Computed values

compound; symmetry; case; functional; remark; result
ScYN₂; #123; +2% uniaxial strain along [110]; DFT (PBE); -; computed electronic band gap 0.00 eV
Zn₃K₂P₂Br₂; #46; -; PET-OMAD-S (machine-learned potential); doubtful; volume 26.2 Å³/atom
zinc-blende Si₀.₅Ge₀.₅; -; -1.6% biaxial strain in the (110) plane; PET-MAD-S 1.6 (machine-learned potential); -; volume 20.9 Å³/atom
Al₂CuCo₂; #139; -; revPBE; -; "near-Fermi-level density of states (DOS, window half-width ≈ 0.2 eV) 0.717 states/eV per atom; spin polarisation of the electronic states near the Fermi level -53.06 %; maximum site-projected spin moment 1.260 μB"